Computed values

[MACE-MPA-0 (machine-learned potential)] HfMoSi4 (P4/mmm), (110) face, 6.8 Å thick film: γ_surf = 1.7 J/m2
[r2SCAN meta-GGA] Hf2ZrCoCu2Al3 (Amm2), (110) surface, 3.7 Å film: conduction band minimum below the vacuum level = 3.9 eV
[MS-PBEl] CsRhSe2 (R3m), (11-20) face, 5.8 Å thick film: conduction band minimum below the vacuum level = 2.8 eV
[r2SCAN meta-GGA] Mn2IrAl (F-43m), neutral vacant manganese site (next to 4 Ir and 4 Mn), 32-atom cell, chemical potentials of the pure elements (remark: doubtful: a reported test of magnetic order or of stability may not show what is said of it): formation energy E_f = 0.9 eV
[r2SCAN meta-GGA] CdHg2ZnTe4 (P-4m2), neutral Cd vacancy, 32-atom cell: average outward movement of the atoms coordinating the defect site = -0.269 Å, maximum host-atom displacement Δr_max = 0.270 Å
[r2SCAN meta-GGA] MgZrF6 (Fm-3m), V substituting for Zr, 1 in 4: lattice parameter along the a axis = 7.908 Å, mean dopant–neighbour distance over the 6 closest atoms = 1.862 Å, ΔV/V (per-atom volumes) = -2.665 %
[HSE06+D3(BJ)] HfZrVS6 (Cm), nanosheet, layer count 2: calculated band gap = 0.9 eV
[HSE06 hybrid DFT] Cu2ZnGeS2Te2 (Fmm2), gallium substitutional on germanium, 1-in-4 replacement: DOS within ~0.4 eV of E_F = 0.126 states/eV per atom